DFT results

crystal  space group  case  method  remark  result
Ho₂Mn₂O₇ pyrochlore  -  -  r2SCAN meta-GGA  -  density 7.65 g/cm^3; E_compound − E_competing phases -57 meV/atom
KPN2  I-42d  -  r²SCAN+rVV10  -  shear modulus 59 GPa; tensile modulus 157 GPa
LiHgAsO₄  I4̄, No. 82  -  r2SCAN meta-GGA  the crystal is unstable  energy required to liberate one O₂ molecule 0.39 eV per molecule
Ba₈Pt₈Te₈SO₄₇  P1, No. 1  -  r²SCANh  -  ΔHf -1.5 eV atom⁻¹
defect chalcopyrite ZnGa₂S₄  I4̄, No. 82  -  r2SCAN meta-GGA  -  bulk modulus K 51 GPa
Rb2WF6  P-3m1  -  HSE06 hybrid DFT  -  computed smallest direct band-gap energy Eg,dir 2.04 eV; computed SOC-corrected band gap 1.63 eV
Mo₂Pd₃  C2/m, No. 12  -  r2SCAN meta-GGA  -  volume per atom 15 A^3/atom
Cu3AsTe4  I-42m  interstitial C  r²SCAN+rVV10  -  relaxation volume Ω_rel of an interstitial carbon atom 0.6 Å3; total magnetic moment of the cell with one extra C atom relative to the pristine cell 0.00 μB
Y₃InN  Pm3̄m, No. 221  neutral vacant nitrogen site (Va_N), N-rich conditions  r2SCAN meta-GGA  -  defect formation enthalpy ΔHf 5.0 eV
Zr₃FeSi₃  C2/m, No. 12  -  r2SCAN meta-GGA  -  total magnetic moment per atom 0.0 Bohr magnetons per atom
Mn₇Fe  Im3̄m, No. 229  -  r2SCAN meta-GGA  -  density 6.67 g/cm^3; E_compound − E_competing phases 53 meV/atom; E_coh 3.36 eV atom⁻¹; density of states at the Fermi level 0.94 per eV per atom
Sc6Sb5Se  C2/m  -  r²SCAN+rVV10  -  shear modulus 45 GPa; tensile modulus 113 GPa
Cu₂B₂Se₃S  C2, No. 5  -  r2SCAN meta-GGA  -  r2SCAN-calculated ε_inf 8.61
Ga₅P₃Te₃  Cc, No. 9  -  HSE06 hybrid DFT  -  total magnetic moment per atom 0.0 Bohr magnetons per atom
CuAu I  -  (100) facet  r²SCAN+rVV10  -  E_vac − EF 4.7 eV
Sm₂MgSe₄  Fd3̄m, No. 227  (310) facet  r²SCAN+rVV10  -  γ_surf 0.7 J/m2